First-principles data

*SiI₃CH₂CHCH₂ decomposition to *CH₂CHCH₂ + *SiI₃ over the Ni/Si-terminated (010) facet of NiSi (lattice constants b < a < c) by harmonic transition-state theory on optB88-vdW//rev-vdW-DF2 (remark: the same calculation in rev-vdW-DF2 missed its lab check on barriers; only an estimate, as no saddle converged) -> log10 k_f(200 °C) in s⁻¹ 7.4, log10 k_f(300 °C) in s⁻¹ 8.6, log10 k_f(400 °C) in s⁻¹ 9.4, log10 of the reactive sticking probability at 300 °C 0.0
reaction Ru(PhEt)(chd)* → Ru(cyclo[C(CH2CH2)CHCHCHCHCH])(chd)* + H* on Ru(10-15) precovered with 11.8 H per nm², 1.69 nm² cell, PhEt: ethylbenzene, chd: 1,3-cyclohexadiene by harmonic transition-state theory on r²SCAN+rVV10//rev-vdW-DF2 (remark: the same calculation in rev-vdW-DF2 missed its lab check on clean surfaces' barriers; an adsorbate's ring lies on the surface, and has nearly left its metal; may be too fast, as any rise to the separated fragments isn't counted) -> log10 k_f(200 °C) in s⁻¹ 4.3, log10 k_f(300 °C) in s⁻¹ 5.6, log10 k_f(400 °C) in s⁻¹ 6.6
MoCl₄–O bond-breaking step MoOCl₄* → MoCl₄* + O* on Si-terminated Mo₃Si(110) with 3.0 N(CH₃)₂ nm⁻² preadsorbed, 1.35 nm² of surface per periodic cell by harmonic transition-state theory on rev-vdW-DF2 (remark: this method missed its lab check on clean surfaces' barriers; the barrier may be too high, as the path starts above the reactants' lowest state; the saddle has no imaginary mode on a rigid slab; the layer rearranges into a higher form than its reference, and a lower one may exist; may be too fast, as any rise to the separated fragments isn't counted) -> log10 k_f(200 °C) in s⁻¹ 8.1, log10 k_f(300 °C) in s⁻¹ 9.0, log10 k_f(400 °C) in s⁻¹ 9.6, log10 γ (reaction probability per gas-phase collision with the surface, no blocking by the layer, 300 °C) 0.0
reaction AlBr* + H* → Al* + HBr* on Al-terminated D023-ZrAl3(110) by harmonic transition-state theory on RPBE//rev-vdW-DF2 (remark: the path's real top is probably higher; only an estimate, as no saddle converged) -> lg(k_f/s⁻¹) at 200 °C, site-normalised, unit coverages -3.7, lg(k_f/s⁻¹) at 300 °C, site-normalised, unit coverages -0.5, lg(k_f/s⁻¹) at 400 °C, site-normalised, unit coverages 1.7, log10 k_b (s⁻¹ per site, unit coverages) at 300 °C 11.7
ALD surface step Mo(C₆H₆)(CO)₃* + O* → Mo(C₆H₆)(CO)₂* + CO₂* on Mo(110) with 9.1 nm⁻² of preadsorbed O, 1.75 nm² of surface per periodic cell by harmonic transition-state theory on rev-vdW-DF2 (remark: this method missed its lab check on clean surfaces' barriers; the barrier may be far too high, as the path may not begin at the reactant's lowest pose; may be too fast, as any rise to the separated fragments isn't counted) -> lg(k_f/s⁻¹) at 200 °C, site-normalised, unit coverages -34.8, lg(k_f/s⁻¹) at 300 °C, site-normalised, unit coverages -26.5, lg(k_f/s⁻¹) at 400 °C, site-normalised, unit coverages -20.6
HCN(ads) → CN(ads) + H(ads) on Ir(111) with a preadsorbed CN density of 6.8 nm⁻², 1.03 nm² of surface per periodic cell by harmonic transition-state theory on rev-vdW-DF2 (remark: this method missed its lab check on clean surfaces' barriers; the barrier may be too high, as the path starts above the reactants' lowest state; the layer rearranges into a higher form than its reference, and a lower one may exist; the search may have missed a lower arrangement of the layer) -> log10 k_f(200 °C) in s⁻¹ -5.7, log10 k_f(300 °C) in s⁻¹ -2.3, log10 k_f(400 °C) in s⁻¹ 0.0, log10 γ (reaction probability per gas-phase collision with the surface, no blocking by the layer, 300 °C) -6.6
C₂H₂* dissociation to CHC* + H* at the (100) surface of rhodium by harmonic transition-state theory on r²SCAN+rVV10//rev-vdW-DF2 (remark: the same calculation in rev-vdW-DF2 missed its lab check on barriers) -> log10 k_f(200 °C) in s⁻¹ 6.7, log10 k_f(300 °C) in s⁻¹ 7.9, log10 k_f(400 °C) in s⁻¹ 8.7, log10 k_b (s⁻¹ per site, unit coverages) at 300 °C 6.2, log10 of the reactive sticking probability at 300 °C 0.0
step NH₂* + O* → NH* + OH* on Mo₅Si₃(110) with Si termination by harmonic transition-state theory on RPBE//rev-vdW-DF2 -> lg(k_f/s⁻¹) at 200 °C, site-normalised, unit coverages -5.2, lg(k_f/s⁻¹) at 300 °C, site-normalised, unit coverages -2.0, lg(k_f/s⁻¹) at 400 °C, site-normalised, unit coverages 0.2, log10 k_b (s⁻¹ per site, unit coverages) at 300 °C 2.2
the reaction AlClI* → AlI* + Cl* on Al-terminated Ni2Al3(10-11) by harmonic transition-state theory on r²SCAN+rVV10//rev-vdW-DF2 (remark: the same calculation in rev-vdW-DF2 missed its lab check on barriers) -> log10 k_f(200 °C) in s⁻¹ 10.3, log10 k_f(300 °C) in s⁻¹ 10.6, log10 k_f(400 °C) in s⁻¹ 10.9, log10 k_b (s⁻¹ per site, unit coverages) at 300 °C 6.4
Si₂H₆* → 2 SiH₃* on Si-terminated NbSi₂(10-12) with 5.2 nm⁻² of preadsorbed I, 1.53 nm² of surface per periodic cell by harmonic transition-state theory on optB88-vdW//rev-vdW-DF2 (remark: the same calculation in rev-vdW-DF2 missed its lab check on clean surfaces' barriers; the surface itself rearranges; an adsorbed state may be short-lived; the layer rearranges into a higher form than its reference, and a lower one may exist; no saddle, and the path may rise further) -> log10 k_f(200 °C) in s⁻¹ -7.3, log10 k_f(300 °C) in s⁻¹ -4.3, log10 k_f(400 °C) in s⁻¹ -2.1
reaction TiBr* → Ti* + Br* on Si/Ti-terminated C54-TiSi2(131) (axes a < b < c) by harmonic transition-state theory on r²SCAN+rVV10//rev-vdW-DF2 (remark: the same calculation in rev-vdW-DF2 missed its lab check on barriers) -> log10 k_f(200 °C) in s⁻¹ 3.9, log10 k_f(300 °C) in s⁻¹ 5.3, log10 k_f(400 °C) in s⁻¹ 6.4, log10 k_b (s⁻¹ per site, unit coverages) at 300 °C 11.5
the reaction Al(acac)Cl* → Al(acac)* + Cl* on Al/Cu-terminated η2-CuAl(001) (axes b < c < a), acac: acetylacetonate by harmonic transition-state theory on r²SCAN+rVV10//rev-vdW-DF2 (remark: the same calculation in rev-vdW-DF2 missed its lab check on barriers) -> log10 k_f(200 °C) in s⁻¹ 3.1, log10 k_f(300 °C) in s⁻¹ 4.8, log10 k_f(400 °C) in s⁻¹ 5.9, log10 k_b (s⁻¹ per site, unit coverages) at 300 °C 11.0
the reaction AlH(CH3)2F* + RuF4* → Ru(CH3)F4* + AlH(CH3)F* on Al/Ru-terminated RuAl(110) by harmonic transition-state theory on rev-vdW-DF2 (remark: this method missed its lab check on barriers; only an estimate, as no saddle converged) -> lg(k_f/s⁻¹) at 200 °C, site-normalised, unit coverages 1.5, lg(k_f/s⁻¹) at 300 °C, site-normalised, unit coverages 3.5, lg(k_f/s⁻¹) at 400 °C, site-normalised, unit coverages 4.9, log10 k_b (s⁻¹ per site, unit coverages) at 300 °C -0.8
elementary step Hf(NH)F₂* → HfF₂* + NH* on HfN(100) with mixed Hf/N termination by harmonic transition-state theory on r²SCAN+rVV10//rev-vdW-DF2 (remark: the same calculation in rev-vdW-DF2 missed its lab check on barriers) -> log10 k_f(200 °C) in s⁻¹ -8.9, log10 k_f(300 °C) in s⁻¹ -5.1, log10 k_f(400 °C) in s⁻¹ -2.5, log10 k_b (s⁻¹ per site, unit coverages) at 300 °C 7.0
H₂* + I* → HI* + H* at the (111) facet of Al₃Sc terminated by both Al and Sc, with 6.0 I per nm² already preadsorbed, 1.16 nm² of surface per periodic cell by harmonic transition-state theory on r²SCAN+rVV10//rev-vdW-DF2 (remark: the same calculation in rev-vdW-DF2 missed its lab check on clean surfaces' barriers; the barrier may be too high, as the path starts above the reactants' lowest state) -> lg(k_f/s⁻¹) at 200 °C, site-normalised, unit coverages -1.4, lg(k_f/s⁻¹) at 300 °C, site-normalised, unit coverages 0.5, lg(k_f/s⁻¹) at 400 °C, site-normalised, unit coverages 1.7, log10 k_b (s⁻¹ per site, unit coverages) at 300 °C 8.5
reaction Al(CH3CH(CH2)CH3)2(Me-amd)* → Al(CH3CH(CH2)CH3)(Me-amd)* + CH3CH(CH2)CH3* on Al/Cu-terminated θ-CuAl2(101), Me-amd: N,N'-dimethylacetamidinate by harmonic transition-state theory on rev-vdW-DF2 (remark: this method missed its lab check on barriers) -> log10 k_f(200 °C) in s⁻¹ 8.6, log10 k_f(300 °C) in s⁻¹ 9.3, log10 k_f(400 °C) in s⁻¹ 9.8, log10 k_b (s⁻¹ per site, unit coverages) at 300 °C 5.2, log10 of the reactive sticking probability at 300 °C 0.0
surface reaction SiF₃CH₃_ads → SiF₂CH₃_ads + F_ads on Ti₅Si₃(0001), Si/Ti termination by harmonic transition-state theory on rev-vdW-DF2 (remark: this method missed its lab check on barriers; the program warned about an electronic state) -> log10 k_f(200 °C) in s⁻¹ 12.3, log10 k_f(300 °C) in s⁻¹ 12.3, log10 k_f(400 °C) in s⁻¹ 12.4, log10 k_b (s⁻¹ per site, unit coverages) at 300 °C -1.2, log10 of the reactive sticking probability at 300 °C 0.0
loss of NO from adsorbed Co(CO)₃(NO), giving Co(CO)₃* and NO*, on Si-terminated CoSi₂(111) already carrying 3.6 CO per nm², 1.12 nm² of surface per periodic cell by harmonic transition-state theory on rev-vdW-DF2 (remark: this method missed its lab check on clean surfaces' barriers; the path may rise further; only an estimate, as no saddle converged; may be too fast, as any rise to the separated fragments isn't counted) -> log10 k_f(200 °C) in s⁻¹ 2.2, log10 k_f(300 °C) in s⁻¹ 4.1, log10 k_f(400 °C) in s⁻¹ 5.3
SiH₃N(CH₃)₂* dissociation into SiH₂N(CH₃)₂* and H* on Si-terminated TaSi₂(10-12) with 7.9 preadsorbed Cl atoms per nm², 1.53 nm² of surface per periodic cell by harmonic transition-state theory on rev-vdW-DF2 (remark: this method missed its lab check on clean surfaces' barriers; the surface itself rearranges; the layer rearranges into a higher form than its reference, and a lower one may exist; an adsorbed state may be short-lived; it may split as it lands; the layer has a lower arrangement that the search missed; may include a further rebuilding of the surface; may be too fast, as any rise to the separated fragments isn't counted) -> log10 k_f(200 °C) in s⁻¹ 12.6, log10 k_f(300 °C) in s⁻¹ 12.7, log10 k_f(400 °C) in s⁻¹ 12.9
reaction Ni(tmeda)Cl* + Al(CH3)3Cl* → Ni(tmeda)(CH3)Cl* + Al(CH3)2Cl* on Al-terminated NiAl(100), tmeda: tetramethylethylenediamine by harmonic transition-state theory on optB88-vdW//rev-vdW-DF2 (remark: the same calculation in rev-vdW-DF2 missed its lab check on barriers; a bond is so stretched that an adsorbate may be little more than its pieces; close to its periodic image, so may depend on the cell's size; the barrier may be far too high, as the path may not begin at the reactant's lowest pose; only an estimate, as no saddle converged) -> lg(k_f/s⁻¹) at 200 °C, site-normalised, unit coverages 4.7, lg(k_f/s⁻¹) at 300 °C, site-normalised, unit coverages 6.2, lg(k_f/s⁻¹) at 400 °C, site-normalised, unit coverages 7.3, log10 k_b (s⁻¹ per site, unit coverages) at 300 °C 7.5
Ti(CH₂)Cl₃–H bond-breaking step Ti(CH₃)Cl₃* → Ti(CH₂)Cl₃* + H* on Al-terminated Al₃Ti(110) with 3.6 CH₃CH(CH₂)CH₃ nm⁻² preadsorbed, 1.4 nm² of surface per periodic cell by harmonic transition-state theory on r²SCAN+rVV10//rev-vdW-DF2 (remark: the same calculation in rev-vdW-DF2 missed its lab check on clean surfaces' barriers; a lower path may have been missed; may be too fast, as any rise to the separated fragments isn't counted) -> log10 k_f(200 °C) in s⁻¹ -1.3, log10 k_f(300 °C) in s⁻¹ 1.0, log10 k_f(400 °C) in s⁻¹ 2.7, log10 γ (reaction probability per gas-phase collision with the surface, no blocking by the layer, 300 °C) -10.8
reaction SiH3Cl* → SiH3* + Cl* on Si-terminated PtSi(011) (axes b < a < c) precovered with 6.3 Cl per nm², 1.58 nm² of surface per periodic cell by harmonic transition-state theory on optB88-vdW//rev-vdW-DF2 (remark: the same calculation in rev-vdW-DF2 missed its lab check on clean surfaces' barriers; the surface itself rearranges) -> log10 k_f(200 °C) in s⁻¹ -9.1, log10 k_f(300 °C) in s⁻¹ -5.6, log10 k_f(400 °C) in s⁻¹ -3.1, log10 γ (reaction probability per gas-phase collision with the surface, no blocking by the layer, 300 °C) -18.3
CH₃N(CH)CH* → CH₃NCH* + CH* on Pt(111) by harmonic transition-state theory on rev-vdW-DF2 (remark: this method missed its lab check on barriers) -> log10 k_f(200 °C) in s⁻¹ 2.9, log10 k_f(300 °C) in s⁻¹ 4.9, log10 k_f(400 °C) in s⁻¹ 6.3, log10 k_b (s⁻¹ per site, unit coverages) at 300 °C 0.1